copper(I) oxide (Cu2O) (Pn-3m, #224), temperature: 600, bands: hse06, carriers: holes, doping: 21; AMSET (r2SCAN's bands fitted to HSE06's, with spin-orbit coupling); share of polar phonons in the pure crystal's scattering of holes at 600 K 69 %; rate at which polar phonons scatter holes in the pure crystal at 600 K 28.3 per ps; conductivity with 10²¹ holes per cm³ at 600 K by AMSET 1620 S/cm; Seebeck coefficient with 10²¹ holes per cm³ at 600 K by AMSET 151 μV/K
TaRe5Te8 (P1, #1), temperature: 600, bands: hse06, carriers: holes, doping: 19; AMSET without the carriers' screening of phonons (r2SCAN's bands fitted to HSE06's, with spin-orbit coupling); share of polar phonons in the pure crystal's scattering of holes at 600 K 65 %; rate at which polar phonons scatter holes in the pure crystal at 600 K 9.6 per ps; Seebeck coefficient with 10¹⁹ holes per cm³ at 600 K by AMSET 373 μV/K
K2InGaSn4 (Cc, #9), temperature: 600, bands: hse06, carriers: holes, doping: 19; AMSET without the carriers' screening of phonons (r2SCAN's bands fitted to HSE06's, with spin-orbit coupling); share of polar phonons in the pure crystal's scattering of holes at 600 K 69 %; rate at which polar phonons scatter holes in the pure crystal at 600 K 16.7 per ps; Seebeck coefficient with 10¹⁹ holes per cm³ at 600 K by AMSET 341 μV/K
Zn2AuInTe4 (I-4, #82); AMSET without the carriers' screening of phonons (r2SCAN's bands fitted to HSE06's, with spin-orbit coupling); share of polar phonons in the pure crystal's scattering of holes at 600 K 94 %; ratio of the best axis's peak power factor with holes at 600 K by AMSET to the worst axis's at that doping 1.0; peak power factor with holes at 600 K by AMSET along the best axis 17.2 μW/(cm K²); conductivity with 10¹⁹ holes per cm³ at 600 K by AMSET 70 S/cm; mobility with 10¹⁹ holes per cm³ at 600 K by AMSET 43 cm²/(V s)
Sn2GeTe3 (Cmc2_1, #36), temperature: 600, bands: hse06, carriers: holes, doping: 19; AMSET without the carriers' screening of phonons (r2SCAN's bands fitted to HSE06's, with spin-orbit coupling); share of polar phonons in the pure crystal's scattering of holes at 600 K 81 %; rate at which polar phonons scatter holes in the pure crystal at 600 K 59.3 per ps; conductivity with 10¹⁹ holes per cm³ at 600 K by AMSET 147 S/cm; Seebeck coefficient with 10¹⁹ holes per cm³ at 600 K by AMSET 320 μV/K
In5As3Se3 (Pmm2, #25); AMSET without the carriers' screening of phonons (r2SCAN's bands fitted to HSE06's, with spin-orbit coupling); share of polar phonons in the pure crystal's scattering of holes at 600 K 92 %; ratio of the best axis's peak power factor with holes at 600 K by AMSET to the worst axis's at that doping 12.6; peak power factor with holes at 600 K by AMSET along the best axis 17.6 μW/(cm K²); conductivity with 10¹⁹ holes per cm³ at 600 K by AMSET 10 S/cm; mobility with 10¹⁹ holes per cm³ at 600 K by AMSET 6 cm²/(V s)
Te2S (C2, #5), temperature: 600, bands: hse06, carriers: holes, doping: 19; AMSET without the carriers' screening of phonons (r2SCAN's bands fitted to HSE06's, with spin-orbit coupling); share of polar phonons in the pure crystal's scattering of holes at 600 K 46 %; rate at which polar phonons scatter holes in the pure crystal at 600 K 73.7 per ps; Seebeck coefficient with 10¹⁹ holes per cm³ at 600 K by AMSET 404 μV/K
ZnPbP8 (P4/nmm, #129), temperature: 600, bands: hse06, carriers: holes, doping: 19; AMSET without the carriers' screening of phonons (r2SCAN's bands fitted to HSE06's, with spin-orbit coupling); share of polar phonons in the pure crystal's scattering of holes at 600 K 88 %; rate at which polar phonons scatter holes in the pure crystal at 600 K 88.2 per ps; conductivity with 10¹⁹ holes per cm³ at 600 K by AMSET 57 S/cm; Seebeck coefficient with 10¹⁹ holes per cm³ at 600 K by AMSET 410 μV/K
Cu2HgSiTe4 (I-4); AMSET without the carriers' screening of phonons (r2SCAN's bands fitted to HSE06's, with spin-orbit coupling); share of polar phonons in the pure crystal's scattering of holes at 600 K 93 %; ratio of the best axis's peak power factor with holes at 600 K by AMSET to the worst axis's at that doping 1.1; peak power factor with holes at 600 K by AMSET along the best axis 23.2 μW/(cm K²); conductivity with 10¹⁹ holes per cm³ at 600 K by AMSET 83 S/cm; mobility with 10¹⁹ holes per cm³ at 600 K by AMSET 52 cm²/(V s)
Cu2BeSiSe4 (I-42m, #121); AMSET without the carriers' screening of phonons (r2SCAN's bands fitted to HSE06's, with spin-orbit coupling); share of polar phonons in the pure crystal's scattering of holes at 600 K 96 %; ratio of the best axis's peak power factor with holes at 600 K by AMSET to the worst axis's at that doping 1.2; peak power factor with holes at 600 K by AMSET along the best axis 18.8 μW/(cm K²); conductivity with 10¹⁹ holes per cm³ at 600 K by AMSET 47 S/cm; mobility with 10¹⁹ holes per cm³ at 600 K by AMSET 29 cm²/(V s)
HgIn4P4S (R3m, #160); AMSET without the carriers' screening of phonons (r2SCAN's bands fitted to HSE06's, with spin-orbit coupling); share of polar phonons in the pure crystal's scattering of holes at 600 K 95 %; ratio of the best axis's peak power factor with holes at 600 K by AMSET to the worst axis's at that doping 1.2; peak power factor with holes at 600 K by AMSET along the best axis 15.4 μW/(cm K²); conductivity with 10¹⁹ holes per cm³ at 600 K by AMSET 22 S/cm; mobility with 10¹⁹ holes per cm³ at 600 K by AMSET 14 cm²/(V s)
Hg3ZnS4 (Pmn21); AMSET without the carriers' screening of phonons (r2SCAN's bands fitted to HSE06's, with spin-orbit coupling); share of polar phonons in the pure crystal's scattering of holes at 600 K 93 %; ratio of the best axis's peak power factor with holes at 600 K by AMSET to the worst axis's at that doping 1.4; peak power factor with holes at 600 K by AMSET along the best axis 12.3 μW/(cm K²); conductivity with 10¹⁹ holes per cm³ at 600 K by AMSET 9 S/cm; mobility with 10¹⁹ holes per cm³ at 600 K by AMSET 6 cm²/(V s)